At the rev-vdW-DF2//r²SCAN+rVV10 level, the etch step *WBr4 + *Br → WBr5(g) (the W is an adatom, and takes Br from the terrace) on W(110) with 0.9 Br per nm² on its terrace (1.13 nm² cell) (remark: not checked against measurements; its electronic state is in doubt) shows a ΔEr to the lowest-energy adsorbed product found of 1.14 eV.
At the HSE06-D3(BJ)//r²SCAN+rVV10 level, the etch step (*N)3SiF + H(g) → (*N)2SiF• + *NH (H• breaking the Si-N back bond, from the N side) on amorphous Si3N4 with 4.3 F and 4.3 NH per nm² (at a site with one Si that starts bonded to F at 1.58, N at 1.73, N at 1.77 and N at 1.80 Å, whose 1.73 Å bond breaks, 1.16 nm² cell) (remark: not checked against measurements; its edge-sharing tetrahedra may be unusually reactive; one patch of a glass that a learned potential made; one site of one small amorphous model; other bonds change too; the surface is metastable, as it has a lower form) shows a relative energy of the product (separated reactants = 0) of 1.07 eV.
At the rev-vdW-DF2 level, CH3C(O)2CHC(C)O(a) → CH3C(O)2CHCO(a) + C(a) on the rhodium (100) surface (remark: not checked against measurements) shows a reaction energy relative to isolated adsorbed species, without coadsorbate interactions of -1.08 eV.
At the rev-vdW-DF2 on r²SCAN+rVV10 geometries level, the reaction Mg-O + HF → Mg-F + H-O of one molecule with one Mg-O bond in MgAl2O4 glass (mean over 3 typical bonds) (remark: the same calculation in r2SCAN+rVV10 missed its lab check on reaction energies; a learned potential made the glass; the search is unsure in glasses with a metal; many such bonds gave no path) shows an energy of reaction from the separated gas molecule and glass, negative when energetically favored of -0.55 eV.
At the rev-vdW-DF2 on r²SCAN+rVV10 geometries level, the reaction As-Se + HF → As-F + H-Se of one molecule with one As-Se bond in As2Se3 glass (at one 2.41 Å bond picked as typical, with the attacked As bonded to 3 Se, and the leaving Se to 2 As at an angle of 94° to the bond) (remark: the same calculation in r2SCAN+rVV10 missed its lab check on reaction energies; a learned potential made the glass) shows an energy of reaction from the separated gas molecule and glass, negative when energetically favored of 0.41 eV.
At the r²SCAN+rVV10 level, the reaction Zn-O + HF → Zn-F + H-O of one molecule with one Zn-O bond in Zn2SiO4 glass (at one 2.04 Å bond picked for a low transition state, with the attacked Zn bonded to 5 O, and the leaving O to 1 Si and 2 Zn at angles of 104° and 125° to the bond) (remark: this method missed its lab check on reaction energies; a learned potential made the glass; other bonds change too; the search is unsure in glasses with a metal; the molecule falls apart with no barrier) shows an energy of reaction from the separated gas molecule and glass, negative when energetically favored of -1.06 eV.
At the HSE06-D3(BJ)//r²SCAN+rVV10 level, the reaction PH2* → PH* + H* (decomposition of an adsorbed fragment; the group's H moves to a surface Si atom that is bonded to its site) at the two atoms of one dimer (Si-PH2 and bare Si) on otherwise H-covered cubic SiC(001)-2×1 (3C polytype) (1.52 nm² cell) (remark: not checked against measurements; the reference surface relaxed to a lower form) shows an energy of reaction of -0.34 eV.
According to rev-vdW-DF2, the reaction AlH2(acac)* → AlH(acac)* + H* on Al/Cu-terminated θ-CuAl2(101) (acac: acetylacetonate) (remark: this method puts whole depositions too far uphill) has a reaction energy relative to isolated adsorbed species, without coadsorbate interactions of -0.29 eV.
At the RPBE//rev-vdW-DF2 level, the dissociation of adsorbed CH3CCHC(CH3)O into adsorbed CH3CCHCCH3 and O on the Co/Si-terminated CoSi2(110) surface (remark: not checked against measurements) shows a reaction energy relative to isolated adsorbed species, without coadsorbate interactions of -1.53 eV.
According to rev-vdW-DF2 on r²SCAN+rVV10 geometries, the reaction Hf-O + HCl → Hf-Cl + H-O of one molecule with one Hf-O bond in Hf2Si2O5N2 glass (at one 2.33 Å bond picked as typical, with the attacked Hf bonded to 5 O and 3 N, and the leaving O to 1 Si and 2 Hf at angles of 92° and 100° to the bond) (remark: the same calculation in r2SCAN+rVV10 missed its lab check on reaction energies; a learned potential made the glass; other bonds change too; the search is unsure in glasses with a metal; the molecule falls apart with no barrier; includes a lasting rearrangement of the glass) has an energy of reaction from the separated gas molecule and glass, negative when energetically favored of 0.42 eV.
At the RPBE//rev-vdW-DF2 level, Al(iPr-amd)Cl2* → AlCl2* + iPr-amd* on Al-terminated NiAl(100) (iPr-amd: N,N'-diisopropylacetamidinate) (remark: this method puts whole depositions too far uphill) shows a reaction energy relative to isolated adsorbed species, without coadsorbate interactions of -0.90 eV.
According to HSE06-D3(BJ)//r²SCAN+rVV10, the etch step (*Si)2(*SiF)SiF + Br(g) → (*Si)2SiBrF + *SiF• (Br• breaking the Si-Si dimer bond) on Si(100)-(2×1), with one F on each dimer atom (1.18 nm² cell) (remark: not checked against measurements; without the halogen atom's spin-orbit coupling) has an energy of reaction, separated reactants to product of -1.70 eV.
At the r²SCAN+rVV10 level, the reaction Al-O + H2O → Al-OH + H-O of one molecule with one Al-O bond in amorphous LaAlO3 (lowest found in a search over such bonds) (remark: this method missed its lab check on reaction energies; a learned potential made the glass; the search is unsure in glasses with a metal; the attacked bond doesn't fully break; the energy may include a settling of the glass) shows an energy of reaction from the separated gas molecule and glass, negative when energetically favored of -1.64 eV.
At the optB88-vdW//rev-vdW-DF2 level, the reaction Al(CH3CH(CH2)CH3)2Cl* → Al(CH3CH(CH2)CH3)Cl* + CH3CH(CH2)CH3* on Al/Ru-terminated RuAl(110) (remark: this method puts whole depositions too far uphill) shows a reaction energy relative to isolated adsorbed species, without coadsorbate interactions of -0.11 eV.
At the RPBE//rev-vdW-DF2 level, CH3N(CH2)CH2(a) → CH3N(CH)CH2(a) + H(a) on the Al-terminated (10-11) face of Ni2Al3 (remark: not checked against measurements) shows a reaction energy relative to isolated adsorbed species, without coadsorbate interactions of 0.40 eV.
According to HSE06-D3(BJ)//r²SCAN+rVV10, the reaction O-H* + O-HfCl3* → (O)2HfCl2* + HCl (later ligand exchange; following O-H* + HfCl4 → O-HfCl3* + HCl; the grafted Hf is bonded to two O and one OH of the surface) on a-Ta2O5 surface, OH coverage 4.7 nm⁻² (1.27 nm² cell) (remark: not checked against measurements; may be largely strain; one patch of a glass that a learned potential made) has a reaction energy to the separated products of 1.13 eV, a ΔE(ads. products), pre-desorption reaction energy of 0.84 eV and a desorption energy of the gas-phase product of 0.28 eV.